a freestanding (001)-oriented antipolar Pbca HfO2 thin film with a thickness of 6 cation layers (planes indexed in a 10.0 × 5.2 × 5.0 Å lattice, strained by +1.5% along both in-plane axes, bare surfaces) was studied in one-shot HSE06 on r²SCAN+rVV10 orbitals and geometries (remark: not checked against measurements), where its surface energy per unit area (mean of both faces, relative to the equally strained crystal) equals 1.79 J/m², its energy difference ΔE relative to the undeformed monoclinic (P21/c) bulk crystal equals 577.9 meV per cation and its bulk energy difference ΔE (equally strained parent crystal minus unstrained monoclinic P21/c) equals 79.2 meV per cation. a free-standing (110) film of 8 cation layers cut from monoclinic (P21/c) Hf0.5Zr0.5O2 (Hf and Zr in alternate planes, with 2 H2O taken up on each face per 38 Å² cell) was studied in one-shot HSE06 on r²SCAN+rVV10 orbitals and geometries (remark: the same calculation in r2SCAN+rVV10 missed its lab check), where its surface energy per unit area (mean of both faces, relative to the crystal and free H2O at 0 K) equals 0.18 J/m² and its E_ads per H2O on the clean slab (negative if exothermic) equals -1.511 eV. a free-standing (112) slab of tetragonal (P42/nmc) ZrO2 with 8 cation layers (indexed with a = 3.6 Å, b = 3.6 Å, c = 5.2 Å, (1×2) surface cell, unpassivated) was studied in LDA on r²SCAN+rVV10 geometries (remark: not checked against measurements; it may have no barrier to the lower form; only metastable), where its surface energy per unit area (mean of both faces) equals 1.80 J/m², its ΔE vs. bulk monoclinic (P21/c) equals 575.2 meV per cation and its size of the vacuum-level shift from one face to the other equals 0.29 eV.